Calculated properties

| Compound | Space group | Theory | Maximum distance from Mo to its first-shell neighbors [angstrom] |
|---|---|---|---|
| orthorhombic Mo2C | - | PBE | 2.129 |
| TiMo2Co2Si3 | Cmcm | PBE | 3.161 |